First-principles data

Compound  Symmetry  System  Method  Remark  Mean density of states in a window of roughly ±0.2 eV centred on E$_F$ [states/eV per atom]
Sr2TaSnO6  P4/mmm  -  PBE  doubtful  0.114
Hf6NiSb2  P-62m  +1% biaxial strain in the (0001) plane  rSCAN  -  0.493